Simulation summary

## Co25Al4 (I-43m), (100) surface
r2SCAN results
surface energy per unit area: 2.2 J/m^2